{"formula": "InSiS₃", "sg": "P3̄1m, no. 162", "case": "Al-for-Si substitution (Al_Si), on 1 of 6 sublattice sites", "xc": "r2SCAN+D3(BJ)", "net spin moment of the cell [μB]": 0.998, "largest spin moment on one atom [μB]": 0.142}
{"formula": "RuNi2Cu2", "sg": "R-3m", "case": "(0001) surface, 10.2 Å film", "xc": "DFT (PBEsol)", "work function [eV]": 4.75}
{"formula": "CdPrCsSe₃", "sg": "Cmcm, no. 63", "xc": "MACE-MPA-0 (machine-learned potential)", "formation energy [eV/atom]": -1.38}
{"formula": "PdPt₄Ru(110)", "sg": "P4/mmm, no. 123", "case": "slab thickness = 7.7 Å", "xc": "MS-B86bl", "density of states within about 0.2 eV of the Fermi level [states/eV per atom]": 1.397}